a Si dangling bond back-bonded to three Si atoms near the interface of a Si(001)/SiO2/HfO2 stack (top interface SiO2/Si(001), no. 1, 0.6 Å on the Si side) was studied in HISS (remark: one site in one model; the same calculation in HSE06 failed its lab check), where its effective U for charge state 0 equals 1.10 eV.
Within TASK, a near-interface C dangling bond with three Si back-bonds at SiO2 on both polar faces of 4H-SiC, in model 2 (distance from interface 2 1.0 Å, within 4H-SiC, (000-1) C-face in contact with SiO2) (remark: one site in one model; the same calculation in HSE06 failed its lab check) is found to have an effective U for charge state 0 of 1.60 eV.
A Si dangling bond (backed by three Si, a centre of the Pb family) near the interface of nitrided SiO2 layer on Si(001) (d_int = 1.0 Å (in Si, from interface #1)) was studied in HSE06 (remark: one site in one model; this method failed its lab check), where its effective U for charge state 0 equals 1.27 eV.
Within TASK, an O vacancy near the interface of amorphous HfO2 on amorphous Al2O3 (0.5 Å into the amorphous Al2O3 from interface 2, at a site bonded to 2 Al + 1 Hf) (remark: one site in one model; the same calculation in HSE06 missed its lab check) is found to have an effective U for charge state 0 of 2.00 eV and an effective U for charge state -1 of -0.09 eV.
Within r2SCAN, an interstitial O2 molecule in amorphous In-Ga oxide (In:Ga = 3:1) (at a site beside a void where it rests at charge 0 as a triplet O2 molecule, with O bonded to no metal, and O bonded to no metal) (remark: a learned potential made the glass; not checked against measurements, and a related check on crystals missed; one site in one model) is found to have an effective electron–electron correlation energy U of -0.08 eV.
Within HSE06 (relaxed in HSE06), O interstitial in amorphous InGaZnO4 (cooling rate 270 K/ps) (at a site where it rests at charge 0 as a peroxide ion, with O bonded to In at 2.17 Å, In at 2.23 Å, In at 2.24 Å, and O bonded to Ga at 1.90 Å, In at 2.25 Å) (remark: a learned potential made the glass; not checked against measurements, and a related check on crystals missed; one site in one model; a lower form of another sort isn't counted) is found to have an effective electron–electron correlation energy U of -0.87 eV.
Within r2SCAN, an O vacancy near the interface of monoclinic HfO2 with its (001) face on amorphous SiO2 (distance to interface 2 = 3.5 Å, in a-SiO2, Si coordination number 2) (remark: one site in one model; includes a wider rearrangement of the stack; the same calculation in HSE06 missed its lab check) is found to have an effective U for charge state +1 of -1.53 eV.
Within DD-PBE0, nitrogen substituting for oxygen in amorphous indium gallium zinc oxide (In:Ga:Zn = 1:3:2) (O site, first coordination shell in the undefected structure: 3 Ga at 1.87, 1.87, 1.88 Å) (remark: a learned potential made the glass; not checked against measurements, and a related check on crystals missed; a single hole may be bound too weakly; one site in one model) is found to have an effective electron–electron correlation energy U of 0.84 eV.
Within r2SCAN, a Si dangling bond back-bonded to three Si atoms near the interface of a Si(001)/SiO2/Hf0.5Zr0.5O2 stack (0.7 Å deep in Si, interface 4, bottom Si(001)/SiO2 interface) (remark: one site in one model; a lower electronic state wasn't relaxed; the same calculation in HSE06 failed its lab check) is found to have an effective U for charge state 0 of 0.73 eV.
Within HSE06 (relaxed in HSE06), holes self-trapped as a peroxide in the +2 charge state in amorphous indium gallium oxide (In:Ga atomic ratio 1:2) (residing within a few Å of an O atom with states at the top of the valence band, original first shell: 1 Ga at 1.80 Å, 2 In at 2.13 and 2.20 Å) (remark: a learned potential made the glass; not checked against measurements, and a related check on crystals missed; one site in one model) is found to have an effective electron–electron correlation energy U of -0.68 eV.
Within HSE06 (relaxed in HSE06), N on O's site in amorphous In-Ga oxide (In:Ga = 2:1) (at an O site originally bonded to Ga at 1.86 Å, Ga at 1.94 Å, In at 2.26 Å) (remark: a learned potential made the glass; not checked against measurements, and a related check on crystals missed; one site in one model) is found to have an effective electron–electron correlation energy U of -0.90 eV.
Within r2SCAN, near-interfacial V_O in an amorphous HfO2/InGa3Zn2O8 bilayer, both layers amorphous (5.0 Å from interface 2 in a-InGa3Zn2O8, coordinated by 2 Ga and 1 In) (remark: one site in one model; a nearby site is lower; a lower state of another sort isn't counted; includes a wider rearrangement of the stack; not converged with the cell's size; a lower structure may be missing; the same calculation in HSE06 missed its lab check) is found to have an effective U for charge state +1 of -1.93 eV.
near-interfacial V_O in an amorphous HfO2/In3GaZn2O8 bilayer, both layers amorphous (1.7 Å from interface 1 in a-In3GaZn2O8, coordinated by 1 Ga, 2 In and 1 Zn) was studied in HSE06 (remark: one site in one model; a nearby site is lower; a lower state of another sort isn't counted; a lower structure may be missing; this method missed its lab check), where its effective U for charge state +1 equals -0.82 eV.
Within HSE06, interstitial H near the interface of SiO2 on Si0.75Ge0.25(110) strained to Si (0.1 Å into the Si0.75Ge0.25 from interface 2, bonded to 2 Si at charge +1, bonded to 1 Si at charge -1) (remark: one site in one model; its depth differs with its charge; this method missed its lab check) is found to have an effective U for charge state 0 of -0.41 eV.
a missing oxygen atom near the interface of o-Hf0.5Zr0.5O2(100) on a-SiO2 (0.3 Å into the orthorhombic Hf0.5Zr0.5O2 from interface 2, at a site bonded to 1 Hf + 1 Si + 1 Zr) was studied in HSE06 (remark: one site in one model; this method missed its lab check), where its effective U for charge state -1 equals 0.35 eV.
interstitial H near the interface of Si3N4 on Si(001) (7.2 Å into the Si from interface 1, bonded to 2 Si at charge +1, bonded to 1 Si at charge -1) was studied in r2SCAN (remark: one site in one model; the same calculation in HSE06 missed its lab check), where its effective U for charge state 0 equals -0.13 eV.
a peroxide defect formed by hole self-trapping (charge state +2) in amorphous In-Ga-Zn-O (In:Ga:Zn = 2:3:1) (on atoms no more than a few Å from an O site at the VB top that originally had 1.90 Å Ga–O, 1.96 Å Zn–O and 2.09 Å In–O bonds) was studied in DD-PBE0 (remark: a learned potential made the glass; not checked against measurements, and a related check on crystals missed; a single hole may be bound too weakly; one site in one model), where its effective electron–electron correlation energy U equals -0.46 eV.
Within DD-PBE0, nitrogen substituting for oxygen in amorphous indium gallium zinc oxide (In:Ga:Zn = 1:4:1) (O site, first coordination shell in the undefected structure: 3 Ga at 1.83, 1.87, 1.97 Å) (remark: a learned potential made the glass; not checked against measurements, and a related check on crystals missed; a single hole may be bound too weakly; one site in one model) is found to have an effective electron–electron correlation energy U of -0.06 eV.
Within HSE06, nitrogen incorporated in place of oxygen in the amorphous In2O3 network (per-site values, averaged) (remark: a learned potential made the glass; not checked against measurements, and a related check on crystals missed; a single hole may be bound too weakly) is found to have an effective electron–electron correlation energy U of -0.15 eV.
an O vacancy near the interface of amorphous Al2O3 on amorphous In3GaZn2O8 (2.6 Å into the amorphous In3GaZn2O8 from interface 1, at a site bonded to 3 In + 1 Zn) was studied in r2SCAN (remark: one site in one model; the defect moves or rebonds away from this site; not converged with the cell's size; a lower structure may be missing; the same calculation in HSE06 missed its lab check), where its effective U for charge state +1 equals -0.15 eV.
Within HSE06 (relaxed in HSE06), an interstitial O2 molecule in amorphous In-Ga-Zn oxide (In:Ga:Zn = 1:1:2) (at a site beside a void where it rests at charge 0 as a triplet O2 molecule, with O bonded to no metal, and O bonded to no metal) (remark: a learned potential made the glass; not checked against measurements, and a related check on crystals missed; one site in one model) is found to have an effective electron–electron correlation energy U of 0.79 eV.
Within HISS, a-In-Zn-O (In:Zn = 5:1) containing an O_i defect (site optimized at q = 0 to a peroxide unit, with In neighbors 2.11 and 2.17 Å from one O and 2.12 and 2.16 Å from the other) (remark: a learned potential made the glass; not checked against measurements, and a related check on crystals missed; a single hole may be bound too weakly; one site in one model; includes a lasting rearrangement of the glass; a lower form of another sort isn't counted) is found to have an effective electron–electron correlation energy U of -1.73 eV.
Within TASK, O interstitial near the amorphous Al2O3/amorphous InGaZnO4 interface (5.3 Å into the amorphous InGaZnO4 from interface 2, bonded to 1 Ga + 1 O + 1 Zn at charge +2, bonded to 1 Ga + 2 In at charge -2) (remark: one site in one model; the defect moves or rebonds away from this site; its depth differs with its charge; the same calculation in HSE06 missed its lab check) is found to have an effective U for charge state +1 of 0.79 eV.
Within HISS, N on O's site in amorphous In-Ga-Zn oxide (In:Ga:Zn = 4:2:3) (at an O site originally bonded to In at 2.05 Å, In at 2.10 Å, In at 2.11 Å) (remark: a learned potential made the glass; not checked against measurements, and a related check on crystals missed; a single hole may be bound too weakly; one site in one model) is found to have an effective electron–electron correlation energy U of 1.50 eV.
nitrogen substituting for oxygen in amorphous indium gallium zinc oxide (In:Ga:Zn = 2:1:3) (at an O position whose bonds measured 1.98 and 2.08 Å to Zn and 2.17 and 2.22 Å to In before the defect was created) was studied in DD-PBE0 (remark: a learned potential made the glass; not checked against measurements, and a related check on crystals missed; a single hole may be bound too weakly; one site in one model), where its effective electron–electron correlation energy U equals 0.23 eV.
Within r2SCAN, interstitial O in amorphous Ga-Zn oxide (Ga:Zn = 1:2) (at a site where it rests at charge 0 as a peroxide ion, with O bonded to Ga at 1.89 Å, Zn at 1.98 Å, and O bonded to Zn at 1.96 Å, Zn at 1.98 Å) (remark: a learned potential made the glass; not checked against measurements, and a related check on crystals missed; a single hole may be bound too weakly; one site in one model) is found to have an effective electron–electron correlation energy U of 0.11 eV.
Within HSE06 (relaxed in HSE06), O_i defect in amorphous In-Ga-Zn oxide, cation ratio In:Ga:Zn = 5:1:6 (at a site where it rests at charge 0 as a peroxide ion, with O bonded to In at 2.17 Å, Zn at 2.21 Å, In at 2.55 Å, and O bonded to In at 2.13 Å, In at 2.38 Å, In at 2.41 Å) (remark: a learned potential made the glass; not checked against measurements, and a related check on crystals missed; one site in one model) is found to have an effective electron–electron correlation energy U of -0.46 eV.
Within HISS, nitrogen substituting for oxygen in amorphous indium gallium zinc oxide (In:Ga:Zn = 4:1:1) (at the oxygen site with four indium nearest neighbours at 2.12, 2.15, 2.17 and 2.20 Å prior to defect formation) (remark: a learned potential made the glass; not checked against measurements, and a related check on crystals missed; a single hole may be bound too weakly; one site in one model) is found to have an effective electron–electron correlation energy U of -0.57 eV.
Within HISS, near-interfacial V_O in an amorphous Al2O3/InGa3Zn2O8 bilayer, both layers amorphous (distance to interface 1 = 0.7 Å, in a-Al2O3, Al coordination number 3) (remark: one site in one model; a lower structure may be missing; the same calculation in HSE06 missed its lab check) is found to have an effective U for charge state +1 of -1.27 eV.
Within r2SCAN, HfO2/Si(001) interface with a nearby oxygen vacancy (Si(001)/a-HfO2, lower interface (#2), 3.2 Å into the HfO2, bonded to 3 Hf) (remark: one site in one model; not converged with the cell's size; a lower structure may be missing; the same calculation in HSE06 missed its lab check) is found to have an effective U for charge state +1 of 0.79 eV.
an S vacancy near the interface of amorphous HfO2 on monolayer WS2 (1.5 Å into the monolayer WS2 from interface 1, at a site bonded to 3 W) was studied in TASK (remark: one site in one model; the same calculation in HSE06 missed its lab check), where its effective U for charge state -1 equals 0.61 eV.
Ga vacancy near the pseudomorphic Al0.5Ga0.5N/GaN(0001) interface (6.0 Å inside Al0.5Ga0.5N, measured from interface 2 with the N-polar (000-1) face of GaN, bonded to 4 N) was studied in TASK (remark: one site in one model; the same calculation in HSE06 missed its lab check), where its effective U for charge state -1 equals 0.46 eV.